PbZn4Se3Te2 (R3m)
functional: N12
volume per atom: 27.2 Å^3/atom